Computed values

Within r²SCAN, YTa2N2 (yttrium tantalum nitride) (space group P-3m1) is found to have a net magnetization of 0.00 μ_B/atom.
LiCuSc2Se4 (space group R-3m) was studied in r2SCAN+rVV10, where its net magnetization equals 0.00 μ_B/atom.
orthorhombic K2SO4 was studied in r2SCAN+rVV10, where its net magnetization equals 0.00 μ_B/atom.
MnVF4 (space group Cmmm) was studied in GGA-PBE, where its net magnetization equals 0.33 μ_B/atom.
K2HgSe2 (space group C2/m) was studied in r2SCAN+rVV10, where its net magnetization equals 0.00 μ_B/atom.
Within r²SCAN, Ni6AlTe2 (nickel aluminum telluride) (space group I4mm) is found to have a net magnetization of 0.00 μ_B/atom.
HfTiRh2Sb2 (hafnium titanium rhodium antimonide) (space group I-42d) was studied in r²SCAN, where its net magnetization equals 0.00 μ_B/atom.
tetragonal BiOBr (space group P4/nmm) was studied in vdW-DF3-opt2, where its net magnetization equals 0.00 μ_B/atom.
Within r²SCAN, LuCoBeSi (lutetium cobalt beryllium silicide) (space group Cmc2_1) is found to have a net magnetization of 0.00 μ_B/atom.
BaCeN2 (barium cerium nitride) (space group R-3m) was studied in GGA-PBE, where its net magnetization equals 0.00 μ_B/atom.
mu-phase W6Co7 was studied in GGA-PBE, where its net magnetization equals 0.15 μ_B/atom.
Zr2TcH6 (space group I4/mmm) was studied in r²SCAN, where its net magnetization equals 0.00 μ_B/atom.